{"formula": "orthorhombic ordered Hf0.25Ti0.75", "sg": "Imm2", "xc": "revPBE", "density of electronic states g(E) within roughly 0.2 eV on either side of the Fermi level [states/eV per atom]": 1.021, "⟨vF⟩ [10⁵ m/s]": 2.723}
{"formula": "(100)-oriented tetragonal Li3AgCl3Br surface", "sg": "I4mm", "case": "12.9 Å thin film", "xc": "revPBE", "remark": "doubtful: it includes the strain energy of another functional's geometry", "surface energy γ [J/m2]": 0.03}